Calculated properties

hydroxylated α-cristobalite SiO2(101) with 4.9 single silanols per nm², reaction O-Hf(C5H5)(NMe2)2* + NH3 → O-Hf(NH2)(NMe2)2* + CpH (co-reactant's ligand exchange; following O-H* + HfCp(NMe2)3 → O-Hf(C5H5)(NMe2)2* + HNMe2; the grafted Hf is bonded to one O of the surface), periodic surface cell, 1.63 nm² by r2SCAN+rVV10 (remark: this method missed its lab check on barriers; a barrierless path may exist; a higher saddle may lie on the way) → E_a (relative to the adsorbed state) 1.57 eV, saddle-point energy relative to the separated reactants 0.83 eV, E_a,rev (from adsorbed products) 0.38 eV, overall kinetic barrier for reaction and desorption (largest cumulative climb between any state and a later one) 1.71 eV